r2SCAN+rVV10 predicts that 1T-HfSe₂ monolayer, free-standing, with one top-side Se point vacancy and one Pb atom (where it lands from below) has a Bader charge of Pb of 0.73 e, a shortest lead–selenium distance of 2.80 Å and a shortest lead–hafnium distance of 3.13 Å.

r2SCAN+rVV10//rev-vdW-DF2 predicts that CH₂C(O)CHCC* dissociation to CHC(O)CHCC* + H* at the (100) surface of rhodium (remark: the same calculation in rev-vdW-DF2 missed its lab check) has an energy barrier for the surface reaction from the adsorbed initial state of 0.99 eV.

LAK with a full core hole on r2SCAN geometries predicts that an O atom (neighbours In at 2.08 Å (which has 6 O), In at 2.11 Å (6 O), In at 2.14 Å (5 O), In at 2.32 Å (6 O)) in amorphous indium-gallium oxide (2:1 In:Ga) (defect-free, quenched sample 2, 1 eV broadening, energy scale calibrated to ZnO's measured peak) (remark: such values missed their lab check; a learned potential made the glass) has an oxygen K-edge XAS onset (0.25 Mb cross-section threshold) of 531.88 eV, a normalized first moment of the O K-edge XAS spectrum over 528–548 eV of 538.53 eV, an energy position of peak 1 of 3 in the O K-edge X-ray absorption near-edge structure of 533.3 eV, an O K-edge XAS peak position (peak 2 of 3) of 535.6 eV and a photon energy at the 3rd of 3 O K-edge absorption maxima of 540.1 eV.

PBEsol ΔSCF on r2SCAN+rVV10 geometries predicts that a surface Zr atom (bonded to 6 O, and to O of the adsorbate; 1.4 Å below the adsorbate-free surface's top heavy atom; one of 2 alike) beside intact adsorbed O3 on clean m-ZrO₂(-111) (coverage 0.75 per nm²) (remark: its lab check passed, but had no case like this; its calibration, in a metal, may not carry over; less sure for a transition metal in a compound) has a Zr 3d5/2 core-level binding energy (CLBE, from the surface's pre-adsorption vacuum level, aligned to one measured peak) of 186.39 eV.